Computed values

At the rev-vdW-DF2 level, orthorhombic CSn<sub>2</sub>Pb (Pmn2<sub>1</sub>) shows an electronic DOS in a window of about ±0.4 eV centered on the Fermi energy of 0.406 states/eV per atom. According to GGA-PBEsol, the (100) surface of BaPdP (I41md) (6.6 Å film) has an electronic DOS in a window of about ±0.2 eV centered on the Fermi energy of 0.867 states/eV per atom. According to PBEsol+DMFT, monoclinic Pd<sub>4</sub>AgSn (C2/m) has a maximum long-time d-shell magnetic moment in the paramagnetic phase of 0.015 Bohr magnetons, a max. instantaneous d moment of 0.641 Bohr magnetons and a quasi-particle mass in units of the bare band mass of 1.030. At the GFN1-xTB (tight binding) level, monoclinic W<sub>3</sub>SnS<sub>4</sub>Se<sub>4</sub> (Pm) (remark: doubtful: it relaxed to a cell whose proportions differ from the given one's by over 8%) shows an electronic DOS in a window of about ±0.4 eV centered on the Fermi energy of 0.246 states/eV per atom. At the LDA (VWN) level, a neutral missing Zn atom (VZn) (next to 4 Pt and 4 Zn) in orthorhombic La<sub>2</sub>Pt<sub>5</sub>Zn<sub>5</sub> (Pmmm) (calculated in a cell of 24 atoms) shows an electronic DOS in a window of about ±0.4 eV centered on the Fermi energy of 0.457 states/eV per atom. At the AM05 level, a rhombohedral Ca<sub>2</sub>AsI(11-20) slab (R-3m) (8.7 Å thick film) shows a theoretical direct band gap of 1.652 eV. At the r²SCAN+D3(BJ) level, Sb substituting for Se (site 2 of 2) in PtSeTe (C2/m) (1 in 12) shows a lattice parameter a of 12.42 Å, a b of 3.913 Å, a lattice constant c of 12.39 Å, an average bond length at the dopant site (3 nearest neighbors) of 2.671 Å and a change in cell volume per atom of 0.083 %. According to HSE06 hybrid DFT, a Re dopant on a Mn site (ReMn) in tetragonal W<sub>2</sub>MnB<sub>2</sub> (P4/mbm) (1-in-6 replacement) (remark: not the ground state) has an electronic DOS in a window of about ±0.4 eV centered on the Fermi energy of 0.290 states/eV per atom, a near-E<sub>F</sub> spin polarization of 9.26 %, a M<sub>tot</sub> per cell of 14.94 Bohr magnetons and a highest spin magnetic moment among all atomic sites of 3.414 Bohr magnetons.